Calculated properties

compound; space group; case; theory; remark; result
w-aluminum nitride; -; V_Al–Si_Al pair, charge 0, spin 1, about C1 symmetry, nucleus: N with 3 Al at 1.81 to 1.82 Å, 3.4 Å from the atom with the most spin; PBEsol on HSE06 geometries; -; "isotropic part of the nitrogen-14 hyperfine tensor 6.96 MHz; ¹⁴N dipolar HFCC A_dip (A∥ = A_iso + 2A_dip) 6.51 MHz; ¹⁴N nuclear quadrupole coupling constant 1.72 MHz; Voronoi spin population of the atom 0.291 electrons"
alpha-gallium(III) nitride; -; H_i–Mn_Ga pair, charge +1, spin 2, about Cs symmetry, nucleus: N with 4 Ga at 1.98 to 2.02 Å and 1 Mn at 2.43 Å, 2.43 Å from the atom with the most spin; HSE06; -; "isotropic part of the nitrogen-14 hyperfine tensor 6.50 MHz; ¹⁴N dipolar HFCC A_dip (A∥ = A_iso + 2A_dip) 0.89 MHz; ¹⁴N nuclear quadrupole coupling constant 0.37 MHz; η 0.05; Voronoi spin population of the atom 0.067 electrons; s-projected spin magnetization within the atom's PAW sphere 0.009 electrons"
β-silicon nitride; -; Cd_Si, charge 0, spin 1, about Cs symmetry, nucleus: N with 2 Si at 1.71 Å and 1 Cd at 2.13 Å, 3.22 Å from the atom with the most spin; DD-PBE0 on HSE06 geometries; -; "isotropic part of the nitrogen-14 hyperfine tensor 10.9 MHz; ¹⁴N dipolar HFCC A_dip (A∥ = A_iso + 2A_dip) 16.5 MHz; ¹⁴N nuclear quadrupole coupling constant 4.35 MHz; Voronoi spin population of the atom 0.674 electrons"
h-BN; P63/mmc; vacancy of B, at the measured lattice, charge 0, spin 1/2, about C2v symmetry, nucleus: N with 2 B at 1.41 Å, 2.76 Å from the atom with the most spin; PBEsol on HSE06 geometries; may be spin-contaminated; "isotropic part of the nitrogen-14 hyperfine tensor -35.2 MHz; ¹⁴N dipolar HFCC A_dip (A∥ = A_iso + 2A_dip) -23.9 MHz; ¹⁴N nuclear quadrupole coupling constant 5.41 MHz; Voronoi spin population of the atom -0.493 electrons"